At the r2SCAN level, corundum-type Mg4Ta2O9 shows a particle elongation (Gibbs–Wulff construction) of 1, a flatness of the minimum-surface-energy crystal shape of 1.052, an area fraction of the dominant facet family in the Wulff shape of 45 %, a mean specific surface energy of the Wulff polyhedron of 1.31 J/m², a formation energy of a 5 nm nanoparticle of -2.983 eV/atom and an equilibrium morphology sphericity of 0.92.